DFT results

FePbF6 (Fm-3m, #225) was studied in HSE06 (remark: doubtful: it includes the strain energy of another functional's geometry), where its E_form equals -2.33 eV atom⁻¹.
Within r2SCAN, Nb2O5 (Fdd2) (remark: doubtful: it relaxed to a cell whose proportions differ from the given one's by over 8%) is found to have an E_form of -2.61 eV atom⁻¹. As measured, Nb2O5 (phase not stated) has a formation enthalpy of -1940 kJ/mol (298 K).
Ir2AuZn3 (P4/mmm) was studied in PBEsol, where its E_form equals -0.18 eV atom⁻¹.
Within AM05, ZrPd2Zn (I4/mmm, #139) is found to have an E_form of -0.68 eV atom⁻¹.
Within r2SCAN+rVV10, GeZr2S3Se3 (P3m1) is found to have an E_form of -1.21 eV atom⁻¹.
Within MACE-MPA-0+D3(BJ) (machine-learned potential), SbP3S2Se4 (Cm, #8) is found to have an E_form of -0.06 eV atom⁻¹.
AgAlSeS (I212121, #24) was studied in r2SCAN, where its E_form equals -0.83 eV atom⁻¹.
WSiO4 (I41md) was studied in PBEsol, where its E_form equals -2.18 eV atom⁻¹.
Sc2CdO4 (R3m, #160) was studied in HSE06, where its E_form equals -2.89 eV atom⁻¹.
Sc2In2C (R-3m, #166) was studied in HSE06 (remark: doubtful: it includes the strain energy of another functional's geometry), where its E_form equals -0.55 eV atom⁻¹.
TiHf2Ge6 (C222, #21) was studied in SevenNet-0 (machine-learned potential), where its E_form equals -0.47 eV atom⁻¹.
Within optB86b-vdW, CuZr2N (R3m, #160) (remark: doubtful: it includes the strain energy of another functional's geometry) is found to have an E_form of -0.94 eV atom⁻¹.
RuCo2Si3 (P4/mmm, #123) was studied in PBEsol, where its E_form equals -0.58 eV atom⁻¹.
Cd4Se3Te (Cm, #8) was studied in r2SCAN, where its E_form equals -0.70 eV atom⁻¹.
YMoGa (P4/nmm, #129) was studied in LDA (remark: doubtful: it includes the strain energy of another functional's geometry), where its E_form equals -0.36 eV atom⁻¹.
Within r2SCAN, Cd2Sn2As2BiSb (C2, #5) is found to have an E_form of -0.09 eV atom⁻¹.